[r²SCAN+rVV10] single-silanol-terminated (101) surface of α-cristobalite SiO2 with a hydroxyl density of 4.9 nm⁻², etch step (*O)2SiF2 + CF4(g) → (*O)SiF3 + *OCF3 (CF4 breaking the Si-O back bond; once the site has reacted with 1 HF), computational cell spanning 1.63 nm² in the surface plane (remark: this method missed its lab check on barriers): E_a (from the adsorbed state) = 3.11 eV, transition state energy E_TS referenced to the free reactants = 2.85 eV, backward barrier = 2.72 eV, overall E_a (max. rise from any state to a later state) = 3.11 eV
[ωB97M-V//r²SCAN+rVV10] Si(111), with one H on each top Si atom, etch step (*Si)3SiF + HF(g) + NH3(g) → (*Si)2SiF2 + *SiH + NH3(g) (HF breaking the Si-Si back bond, with NH3 as the proton's relay), 1.15 nm² cell (remark: r2SCAN+rVV10 missed its lab check on barriers; a higher saddle may lie on the way; the saddle covers only a later part of the step): E_a from the adsorbed state = 1.68 eV, apparent activation barrier relative to the separated reactants = 0.80 eV